Au5/Ir(111) (most stable configuration found, no reaction with the surface) was studied in r2SCAN+rVV10 (remark: this method missed its lab check), where its cluster binding energy per atom vs. separated adatoms on the surface (positive = bound) equals 0.22 eV, its ΔE per atom relative to bulk metal equals 0.15 eV, its cluster binding energy per atom with respect to atoms in vacuum (> 0 if bound) equals 3.67 eV and its E_3 + E_2 − E$_N$ (adsorbed clusters, N the total number of atoms) equals 0.53 eV. Cu_3 cluster on the clean W-terminated WC(0001) surface (most stable configuration found, no reaction with the surface) was studied in PBEsol (remark: the same calculation in r2SCAN+rVV10 missed its lab check), where its cluster binding energy per atom vs. separated adatoms on the surface (positive = bound) equals 0.18 eV, its energy to remove one atom from the cluster as an isolated adatom equals 0.44 eV, its ΔE per atom relative to bulk metal equals 0.15 eV and its cluster binding energy per atom with respect to atoms in vacuum (> 0 if bound) equals 3.92 eV. a 3-atom nickel nucleus on the clean MgO(100) surface (most stable configuration found, no reaction with the surface) was studied in PBEsol (remark: the same calculation in r2SCAN+rVV10 missed its lab check), where its cluster binding energy per atom vs. separated adatoms on the surface (positive = bound) equals 1.03 eV, its energy to remove one atom from the cluster as an isolated adatom equals 1.80 eV, its ΔE per atom relative to bulk metal equals 2.34 eV and its cluster binding energy per atom with respect to atoms in vacuum (> 0 if bound) equals 3.12 eV. Within rev-vdW-DF2, Mn_4 cluster on monolayer MoS$_2$ (most stable configuration found, no reaction with the surface) (remark: the same calculation in r2SCAN+rVV10 missed its lab check; rests on an intact structure that is metastable against reacting with the surface; its magnetic state differs between methods) is found to have a cluster binding energy per atom vs. separated adatoms on the surface (positive = bound) of 1.05 eV, an energy to remove one atom from the cluster as an isolated adatom of 1.69 eV, a cluster binding energy per atom with respect to atoms in vacuum (> 0 if bound) of 2.03 eV and an E_2 + E_2 − E$_N$ (adsorbed clusters, N the total number of atoms) of 2.08 eV. Ti4/Al(111) (most stable configuration found, no reaction with the surface) was studied in RPBE (remark: the same calculation in r2SCAN+rVV10 missed its lab check), where its cluster binding energy per atom vs. separated adatoms on the surface (positive = bound) equals 0.93 eV, its energy to remove one atom from the cluster as an isolated adatom equals 1.04 eV, its ΔE per atom relative to bulk metal equals 0.91 eV and its cluster binding energy per atom with respect to atoms in vacuum (> 0 if bound) equals 3.90 eV. the clean Ta-terminated θ-TaN(0001) surface with an adsorbed W_2 cluster (most stable configuration found, no reaction with the surface) was studied in PBEsol (remark: the same calculation in r2SCAN+rVV10 missed its lab check), where its cluster binding energy per atom vs. separated adatoms on the surface (positive = bound) equals 0.50 eV, its energy to remove one atom from the cluster as an isolated adatom equals 1.01 eV, its ΔE per atom relative to bulk metal equals 1.47 eV and its cluster binding energy per atom with respect to atoms in vacuum (> 0 if bound) equals 7.67 eV. Within r2SCAN+rVV10, a 3-atom gold nucleus on the clean AlN(10$\bar{1}$0) surface (most stable configuration found, no reaction with the surface) (remark: this method missed its lab check) is found to have a cluster binding energy per atom vs. separated adatoms on the surface (positive = bound) of 0.61 eV, an energy to remove one atom from the cluster as an isolated adatom of 0.59 eV, a ΔE per atom relative to bulk metal of 0.78 eV and a cluster binding energy per atom with respect to atoms in vacuum (> 0 if bound) of 3.04 eV. Au4/Cu(100) (most stable configuration found, no reaction with the surface) was studied in RPBE (remark: the same calculation in r2SCAN+rVV10 missed its lab check; a larger cell may hold a lower, longer shape), where its cluster binding energy per atom vs. separated adatoms on the surface (positive = bound) equals 0.03 eV, its energy to remove one atom from the cluster as an isolated adatom equals -0.04 eV, its ΔE per atom relative to bulk metal equals -0.24 eV, its cluster binding energy per atom with respect to atoms in vacuum (> 0 if bound) equals 2.70 eV and its E_2 + E_2 − E$_N$ (adsorbed clusters, N the total number of atoms) equals 0.02 eV. Within PBEsol, Pt_3 cluster on monolayer WS$_2$ (most stable configuration found, no reaction with the surface) (remark: the same calculation in r2SCAN+rVV10 missed its lab check) is found to have a cluster binding energy per atom vs. separated adatoms on the surface (positive = bound) of 0.56 eV, an energy to remove one atom from the cluster as an isolated adatom of 1.36 eV and a ΔE per atom relative to bulk metal of 2.53 eV. Within r2SCAN+rVV10, In_6 cluster on monolayer WSe$_2$ (most stable configuration found, no reaction with the surface) (remark: this method missed its lab check) is found to have a cluster binding energy per atom vs. separated adatoms on the surface (positive = bound) of 0.89 eV, a cluster binding energy per atom with respect to atoms in vacuum (> 0 if bound) of 1.80 eV, an E_4 + E_2 − E$_N$ (adsorbed clusters, N the total number of atoms) of 1.63 eV and an E_3 + E_3 − E$_N$ (adsorbed clusters, N the total number of atoms) of 2.28 eV. Within HSE06+D3(BJ)//r2SCAN+rVV10, a 4-atom Bi cluster adsorbed on H-passivated Si(100)-2×1, one H bonded to every dimer atom (most stable configuration found, no reaction with the surface) (remark: the same calculation in r2SCAN+rVV10 missed its lab check; rests on an intact structure that is metastable against reacting with the surface) is found to have a cluster binding energy per atom vs. separated adatoms on the surface (positive = bound) of 1.81 eV. a 5-atom Mn cluster on monolayer h-BN (lowest form found, unreacted with the surface) was studied in r2SCAN+rVV10 (remark: this method missed its lab check), where its cluster binding energy per atom vs. separated adatoms on the surface (positive = bound) equals 1.21 eV, its energy to remove one atom from the cluster as an isolated adatom equals 1.95 eV, its cluster binding energy per atom with respect to atoms in vacuum (> 0 if bound) equals 1.37 eV and its E_3 + E_2 − E$_N$ (adsorbed clusters, N the total number of atoms) equals 3.23 eV. Within PBEsol, a supported Rh_6 cluster on 1L PtSe$_2$ (1T polytype) (most stable configuration found, no reaction with the surface) (remark: the same calculation in r2SCAN+rVV10 missed its lab check; rests on an intact structure that is metastable against reacting with the surface) is found to have a cluster binding energy per atom vs. separated adatoms on the surface (positive = bound) of 0.87 eV, an energy to remove one atom from the cluster as an isolated adatom of 1.41 eV, a ΔE per atom relative to bulk metal of 1.94 eV, a cluster binding energy per atom with respect to atoms in vacuum (> 0 if bound) of 4.73 eV and an E_3 + E_3 − E$_N$ (adsorbed clusters, N the total number of atoms) of 2.68 eV. a 3-atom Cu cluster on 4H-SiC(0001), with one H on each top Si atom (lowest form found, unreacted with the surface) was studied in PBEsol (remark: the same calculation in r2SCAN+rVV10 missed its lab check; rests on an intact structure that is metastable against reacting with the surface; a cluster reacted with the surface in this method), where its cluster binding energy per atom vs. separated adatoms on the surface (positive = bound) equals 0.97 eV, its energy to remove one atom from the cluster as an isolated adatom equals 1.42 eV, its ΔE per atom relative to bulk metal equals 2.08 eV and its cluster binding energy per atom with respect to atoms in vacuum (> 0 if bound) equals 1.99 eV. a 2-atom Ir cluster on bare hexagonal La2O3(0001) (lowest form found, including any reaction with the surface) was studied in rev-vdW-DF2 (remark: the same calculation in r2SCAN+rVV10 missed its lab check; may include a change of the surface itself; it reacts with the surface, and a lower structure may well be missing), where its cluster binding energy per atom vs. separated adatoms on the surface (positive = bound) equals 1.15 eV, its ΔE per atom relative to bulk metal equals 3.28 eV and its cluster binding energy per atom with respect to atoms in vacuum (> 0 if bound) equals 4.43 eV. Within PBEsol, a 4-atom Au cluster on hydroxylated α-Al2O3(0001), with 15.3 bridging OH per nm² (lowest form found, unreacted with the surface) (remark: the same calculation in r2SCAN+rVV10 missed its lab check) is found to have a cluster binding energy per atom vs. separated adatoms on the surface (positive = bound) of 1.46 eV, a ΔE per atom relative to bulk metal of 1.42 eV, a cluster binding energy per atom with respect to atoms in vacuum (> 0 if bound) of 2.31 eV and an E_2 + E_2 − E$_N$ (adsorbed clusters, N the total number of atoms) of 0.97 eV.